First-principles data

crystal; symmetry; functional; cell volume per atom [Å^3/atom]
Ti-W-Pt-Al compound TiWPtAl5; Pmm2, No. 25; PET-OMat-S (machine-learned potential); 15.4
Ag2ZnSiSe3S; P1, No. 1; DFT-HSE06; 23.5